Calculated properties

Q: What does r²SCAN+rVV10 give for the (10-10) surface of GaN, capped with one OH per top-layer Ga and one H per top-layer N, in which 4.1 OH per nm² have been replaced by F (surface area of 0.99 nm² per cell) (remark: from a provisional projection)?
A: The average F–Ga ICOHP of added F bonded to 1 Ga is -6.93 eV and the average F–Ga ICOBI of added F atoms coordinated to 1 Ga is 0.64.